Simulation summary

orthorhombic SrIn$_{2}$S$_{4}$ in Cmcm, orthorhombic
functional: r2SCAN meta-GGA
EFG V$_{zz}$ (Sr): 4.33 ×10²¹ V/m²
asymmetry parameter η of the Sr EFG tensor: 0.41
magnitude of C$_{Q}$(Sr): 31.9 MHz
highest nuclear quadrupole resonance frequency of strontium: 5.25 MHz
EFG V$_{zz}$ (In): -13.4 ×10²¹ V/m²
asymmetry parameter η of the In EFG tensor: 0.13

monoclinic Ba$_{2}$FeTeO$_{6}$ in C2/m, monoclinic
functional: r²SCAN+U
effective mass of holes at 5° to the a-axis: 12 m0
hole effective mass along the b axis: 14 m0

trigonal FrK$_{2}$I$_{3}$ in P-3m1, trigonal
functional: r²SCAN+rVV10
E$_{hull}$: 27 meV/atom
crystallographic density D$_{x}$: 3.93 g/cc
ΔE$_{f}$ with SOC: -1.671 eV atom⁻¹

Ba2NiPdN in P4/mmm
functional: r2SCAN meta-GGA
bulk modulus B: 65 GPa